Calculated properties

[r2SCAN meta-GGA] B2 IrY: bulk modulus = 137 GPa
[r2SCAN meta-GGA] CoFeLa2Ge2C in #8: band centre from the Fermi level (filled shells, C 2p) = -3.65 eV
[r2SCAN meta-GGA] In6Rh5Ni in #10: reflectance (450 nm) = 42 %, reflectance (550 nm) = 48 %, reflectance (633 nm) = 51 %, reflectance (650 nm) = 51 %
[r²SCAN+rVV10] VTe4 in #124: distance to the next valence band of its spin = 0.00 eV